{"formula": "trigonal Ni₂WO₆", "sg": "P-3", "xc": "r2SCAN+U", "computed band gap Eg [eV]": 1.44}
{"formula": "rhombohedral rubidium niobate (RbNbO₃)", "sg": "R3m", "xc": "DFT-HSE06", "computed band gap Eg [eV]": 4.01}
{"formula": "Ag4O(SeO4)", "sg": "I-4", "xc": "DFT-HSE06", "computed band gap Eg [eV]": 1.20}
{"formula": "orthorhombic Ca₂Ga(CN₂)₂N", "sg": "Pmmn", "xc": "DFT-r2SCAN", "computed band gap Eg [eV]": 3.24}
{"formula": "monoclinic yttrium dititanate (Y₂Ti₂O₇)", "sg": "C2/m", "xc": "DFT-HSE06", "computed band gap Eg [eV]": 5.66}
{"formula": "monoclinic Ta₃Pt₅Sb₅", "sg": "C2", "xc": "DFT-HSE06", "computed band gap Eg [eV]": 1.14}
{"formula": "triclinic Bi₂RuO₆", "sg": "P-1", "xc": "DFT-HSE06", "computed band gap Eg [eV]": 1.45}
{"formula": "orthorhombic BiSnCl₅", "sg": "Pca2₁", "xc": "r2SCAN+rVV10", "computed band gap Eg [eV]": 3.02}
{"formula": "orthorhombic ordered Hg₀.₅Zn₀.₅F₂", "sg": "Cmc2₁", "xc": "DFT-r2SCAN", "computed band gap Eg [eV]": 2.21}
{"formula": "monoclinic RbTlI₂Br₂", "sg": "C2/c", "xc": "DFT-HSE06", "computed band gap Eg [eV]": 2.32}
{"formula": "CoCO3", "sg": "R-3c", "xc": "DFT-HSE06", "computed band gap Eg [eV]": 4.38}
{"formula": "FeVO4", "sg": "Cc", "xc": "r2SCANh", "computed band gap Eg [eV]": 2.53, "experiment": "FeVO4 (phase I, P-1): band gap 2.1 eV"}
{"formula": "orthorhombic CsNdHgTe₃", "sg": "Cmcm", "xc": "DFT-HSE06", "remark": "4f levels left out", "computed band gap Eg [eV]": 1.70}
{"formula": "orthorhombic Y₃Rh₂Ge", "sg": "Pnma", "xc": "DFT-r2SCAN", "computed band gap Eg [eV]": 0.00}
{"formula": "MnP-type palladium monosilicide", "sg": "Pnma", "case": "without spin polarization", "xc": "DFT-r2SCAN", "computed band gap Eg [eV]": 0.00, "experiment": "PdSi (B31, Pnma): band gap 0 eV (a metal, no gap)"}
{"formula": "tetragonal gallium antimonate (GaSbO₄)", "sg": "P-42₁m", "xc": "DFT-r2SCAN", "computed band gap Eg [eV]": 1.82}